{"formula": "Ru_Al at the 35.4° Σ27 (1 -4 1)/(-11 -4 5) asymmetric GB in RuAl (CsCl structure)", "case": "most stable configuration found, antisite areal density 1.77 nm⁻²", "xc": "PBEsol + Landauer transport", "remark": "the same calculation in r2SCAN missed its lab check on pure metals' clean boundaries; without spin, though a magnetic state lies lower", "resistance-area product [fΩ m²]": 1.76, "average reflection probability R for electrons incident from the (1 -4 1) grain [%]": 69.7, "average reflection probability R for electrons incident from the (-11 -4 5) grain [%]": 70.6, "Landauer–Büttiker conductance per unit area [×10¹⁵ S/m²]": 0.3992}
{"formula": "the bcc W(110) / 7 atomic planes of bcc Mo(110) / bcc W(110) junction", "case": "listed from the bottom up, strained by up to 0.4%, close-packed rows parallel", "xc": "LAK + Landauer transport", "remark": "the same calculation in r2SCAN missed its lab check on sharp joins of pure metals; an idealized interface; may not be converged", "resistance-area product [fΩ m²]": 0.184, "1 − T̄ (T̄ = mean electron transmission probability) [%]": 11.4, "Landauer–Büttiker conductance per unit area [×10¹⁵ S/m²]": 0.6223}
{"formula": "fcc Cu(111) / 4 atomic planes of fcc Ir(111) / fcc Cu(111) junction", "case": "bottom layer first, near-coincidence cell with 13, 12 and 13 surface unit cells, strain no more than 2.1%, twist angles between neighbouring crystals' close-packed directions θ1 = 16°, θ2 = 16°, parallel lead orientations (no twin)", "xc": "PBEsol + Landauer transport", "remark": "the same calculation in r2SCAN missed its lab check on sharp joins of pure metals; an idealized interface", "resistance-area product [fΩ m²]": 0.517, "1 − T̄ (T̄ = mean electron transmission probability) [%]": 36.5, "Landauer–Büttiker conductance per unit area [×10¹⁵ S/m²]": 0.7051}
{"formula": "Σ3 (22-1)/(001)[1-10] asymmetric tilt grain boundary in rock-salt TaC", "xc": "PBEsol + Landauer transport", "remark": "the same calculation in r2SCAN missed its lab check on pure metals' clean boundaries", "resistance-area product [fΩ m²]": 1.86, "average reflection probability R for electrons incident from the (22-1) grain [%]": 68.5, "average reflection probability R for electrons incident from the (001) grain [%]": 62.6, "Landauer–Büttiker conductance per unit area [×10¹⁵ S/m²]": 0.3524}
{"formula": "(11-25)[1-100] STGB in hcp Re", "xc": "r2SCAN + Landauer transport", "remark": "this method missed its lab check; may not be converged", "resistance-area product [fΩ m²]": 1.00, "1 − T̄ (T̄ = mean electron transmission probability) [%]": 58.1, "Landauer–Büttiker conductance per unit area [×10¹⁵ S/m²]": 0.5785}
{"formula": "the asymmetric 21.8° grain boundary (1 -5 3)/(1 -17 5) (Σ21) in fcc Ir", "xc": "PBEsol + Landauer transport", "remark": "the same calculation in r2SCAN missed its lab check", "resistance-area product [fΩ m²]": 0.478, "average reflection probability R for electrons incident from the (1 -5 3) grain [%]": 49.3, "average reflection probability R for electrons incident from the (1 -17 5) grain [%]": 49.6, "Landauer–Büttiker conductance per unit area [×10¹⁵ S/m²]": 1.035}
{"formula": "C54 TiSi2(001) / about 10 Å of melt-quenched TiN / C54 TiSi2(001) junction", "case": "mean of 3 small samples, listed from the bottom up, close-packed rows parallel, with a the shortest axis and c the longest", "xc": "r2SCAN + Landauer transport", "remark": "this method missed its lab check on sharp joins of pure metals; a learned potential made the glass", "resistance-area product [fΩ m²]": 5.52}
{"formula": "Σ11 CSL symmetric tilt boundary in fcc Cu (GB plane (332), rotation axis [1-10])", "xc": "LAK + Landauer transport", "remark": "the same calculation in r2SCAN missed its lab check", "resistance-area product [fΩ m²]": 0.188, "1 − T̄ (T̄ = mean electron transmission probability) [%]": 17.4, "Landauer–Büttiker conductance per unit area [×10¹⁵ S/m²]": 0.9256}
{"formula": "(31-42) twin boundary in hexagonal close-packed zirconium", "xc": "PBEsol + Landauer transport", "remark": "the same calculation in r2SCAN missed its lab check; may depend on the cell's size", "resistance-area product [fΩ m²]": 2.89, "1 − T̄ (T̄ = mean electron transmission probability) [%]": 60.3, "Landauer–Büttiker conductance per unit area [×10¹⁵ S/m²]": 0.2083}
{"formula": "Σ77 (645)[11-2] symmetric tilt grain boundary in CsCl-type RhAl", "xc": "PBEsol + Landauer transport", "remark": "the same calculation in r2SCAN missed its lab check on pure metals' clean boundaries", "resistance-area product [fΩ m²]": 2.92, "1 − T̄ (T̄ = mean electron transmission probability) [%]": 55.7, "Landauer–Büttiker conductance per unit area [×10¹⁵ S/m²]": 0.1908}
{"formula": "the fcc Rh(111) / 3.6 N atoms per nm² / fcc Rh(111) junction", "case": "listed from the bottom up, close-packed rows parallel, the two leads aligned", "xc": "PBEsol + Landauer transport", "remark": "the same calculation in r2SCAN missed its lab check on sharp joins of pure metals; an idealized interface", "resistance-area product [fΩ m²]": 0.189, "1 − T̄ (T̄ = mean electron transmission probability) [%]": 29.0, "Landauer–Büttiker conductance per unit area [×10¹⁵ S/m²]": 1.537}
{"formula": "asymmetric 33.6° grain boundary (-2 -13 5)/(-3 -3 2) (Σ33) in bcc Mo", "xc": "r2SCAN + Landauer transport", "remark": "this method missed its lab check", "resistance-area product [fΩ m²]": 0.838, "average reflection probability R for electrons incident from the (-2 -13 5) grain [%]": 50.8, "average reflection probability R for electrons incident from the (-3 -3 2) grain [%]": 50.1, "Landauer–Büttiker conductance per unit area [×10¹⁵ S/m²]": 0.6017}
{"formula": "(42-61) twin boundary in hexagonal close-packed ruthenium", "xc": "LAK + Landauer transport", "remark": "the same calculation in r2SCAN missed its lab check", "resistance-area product [fΩ m²]": 0.694, "1 − T̄ (T̄ = mean electron transmission probability) [%]": 50.7, "Landauer–Büttiker conductance per unit area [×10¹⁵ S/m²]": 0.7303}
{"formula": "fcc Cu(111) / L12 Al3Zr(111) junction", "case": "bottom-up sequence, lattice matching 16:3 (surface cells), largest strain 0.5%, in-plane rotation of close-packed rows 30° per successive crystal", "xc": "LAK + Landauer transport", "remark": "the same calculation in r2SCAN missed its lab check on sharp joins of pure metals; an idealized interface", "resistance-area product [fΩ m²]": 1.40, "mean electron reflection probability for incidence from the lower Cu [%]": 64.1, "⟨R⟩ from the top Al3Zr side [%]": 48.0, "Landauer–Büttiker conductance per unit area [×10¹⁵ S/m²]": 0.3991}
{"formula": "the Al-terminated θ-CuAl2(110) / 11.5 N atoms per nm² / Al2-terminated θ-CuAl2(110) junction", "case": "listed from the bottom up, close-packed rows parallel", "xc": "r2SCAN + Landauer transport", "remark": "this method missed its lab check on sharp joins of pure metals; an idealized interface", "resistance-area product [fΩ m²]": 6.32, "1 − T̄ (T̄ = mean electron transmission probability) [%]": 84.9, "Landauer–Büttiker conductance per unit area [×10¹⁵ S/m²]": 0.1344}
{"formula": "Rh/Ti/Rh sandwich with fcc (111) leads and a 2-plane hcp Ti(0001) spacer", "case": "stack listed bottom to top, 16:13:16 surface unit cells, maximum strain 1%, twist between close-packed rows of successive crystals 14° then 14°, leads twinned", "xc": "r2SCAN + Landauer transport", "remark": "this method missed its lab check on sharp joins of pure metals; an idealized interface; a lower structure may exist", "resistance-area product [fΩ m²]": 1.35, "1 − T̄ (T̄ = mean electron transmission probability) [%]": 75.0, "Landauer–Büttiker conductance per unit area [×10¹⁵ S/m²]": 0.5548}
{"formula": "1/2[1 -1 1](3 1 0) antiphase boundary in CsCl-type IrAl", "xc": "LAK + Landauer transport", "remark": "the same calculation in r2SCAN missed its lab check on pure metals' clean boundaries", "resistance-area product [fΩ m²]": 4.16, "1 − T̄ (T̄ = mean electron transmission probability) [%]": 54.2, "Landauer–Büttiker conductance per unit area [×10¹⁵ S/m²]": 0.1305}
{"formula": "fcc Au(111) / bcc Mo(110) junction", "case": "listed bottom to top, 14:15 surface-cell match, strain ≤ 1%, close-packed rows parallel", "xc": "r2SCAN + Landauer transport", "remark": "this method missed its lab check; an idealized interface", "resistance-area product [fΩ m²]": 1.87, "mean electron reflection probability for incidence from the lower Au [%]": 59.3, "average probability that an electron coming from the upper Mo is reflected [%]": 70.2, "Landauer–Büttiker conductance per unit area [×10¹⁵ S/m²]": 0.3458}
{"formula": "fcc-Al Σ9 ATGB with boundary planes (5 5 11) and (1 1 13) and rotation axis [1-10]", "xc": "PBEsol + Landauer transport", "remark": "the same calculation in r2SCAN missed its lab check; may depend on the cell's size", "resistance-area product [fΩ m²]": 0.285, "average reflection probability R for electrons incident from the (5 5 11) grain [%]": 29.4, "average reflection probability R for electrons incident from the (1 1 13) grain [%]": 30.9, "Landauer–Büttiker conductance per unit area [×10¹⁵ S/m²]": 1.059}
{"formula": "the asymmetric 43.2° grain boundary (5 -8 4)/(-10 -2 1) (Σ35) in fluorite PtAl2", "xc": "r2SCAN + Landauer transport", "remark": "this method missed its lab check on pure metals' clean boundaries; may depend on the cell's size", "resistance-area product [fΩ m²]": 0.873, "average reflection probability R for electrons incident from the (5 -8 4) grain [%]": 44.3, "average reflection probability R for electrons incident from the (-10 -2 1) grain [%]": 45.0, "Landauer–Büttiker conductance per unit area [×10¹⁵ S/m²]": 0.5107}
{"formula": "bcc Mo(110) / C2/m CuAl(010) junction", "case": "bottom-up sequence, lattice matching 19:2 (surface cells), largest strain 0.6%, in-plane rotation of close-packed rows 2° per successive crystal", "xc": "LAK + Landauer transport", "remark": "the same calculation in r2SCAN missed its lab check on sharp joins of pure metals; an idealized interface", "resistance-area product [fΩ m²]": 2.05, "mean electron reflection probability for incidence from the lower Mo [%]": 72.7, "⟨R⟩ from the top CuAl side [%]": 51.7, "Landauer–Büttiker conductance per unit area [×10¹⁵ S/m²]": 0.3036}
{"formula": "Ir2Si-terminated MnP-type IrSi(101) / 7 atomic planes of Ta-terminated rock-salt TaN(111) / Ir2Si-terminated MnP-type IrSi(101) junction", "case": "bottom layer first, near-coincidence cell with 4, 12 and 4 surface unit cells, strain no more than 3.1%, twist angles between neighbouring crystals' close-packed directions θ1 = 13°, θ2 = 13°, parallel lead orientations (no twin)", "xc": "r2SCAN + Landauer transport", "remark": "this method missed its lab check on sharp joins of pure metals; an idealized interface; a layer is distorted or partly rebuilt; a lower structure may exist", "resistance-area product [fΩ m²]": 8.98, "1 − T̄ (T̄ = mean electron transmission probability) [%]": 66.6, "Landauer–Büttiker conductance per unit area [×10¹⁵ S/m²]": 0.07422}
{"formula": "(110)_bcc//(111)_fcc Mo/Rh interphase boundary", "case": "bottom-up sequence, lattice matching 9:11 (surface cells), largest strain 2.2%, in-plane rotation of close-packed rows 5° per successive crystal", "xc": "LAK + Landauer transport", "remark": "the same calculation in r2SCAN missed its lab check; an idealized interface", "resistance-area product [fΩ m²]": 1.02, "mean electron reflection probability for incidence from the lower Mo [%]": 45.5, "average probability that an electron coming from the upper Rh is reflected [%]": 74.3, "Landauer–Büttiker conductance per unit area [×10¹⁵ S/m²]": 0.5873}
{"formula": "the hcp Ru(0001) / bcc Mo(110) junction", "case": "listed from the bottom up, matched at 12:11 surface cells, strained by up to 2%, each crystal's close-packed rows turned from the last one's by 14°", "xc": "PBEsol + Landauer transport", "remark": "the same calculation in r2SCAN missed its lab check; an idealized interface", "resistance-area product [fΩ m²]": 0.840, "mean electron reflection probability for incidence from the lower Ru [%]": 61.3, "average probability that an electron coming from the upper Mo is reflected [%]": 46.9, "Landauer–Büttiker conductance per unit area [×10¹⁵ S/m²]": 0.6435}